Formula	Symmetry	Functional	Theoretical band gap [eV]
NiGaCrO4	P4122	HSE06 hybrid DFT	4.47
Tl2CoGeO6	R3, No. 146	HSE06 hybrid DFT	0.97
TeS	P1, No. 1	HSE06 hybrid DFT	1.48
LaPdAg	Pnma	r2SCAN meta-GGA	0.00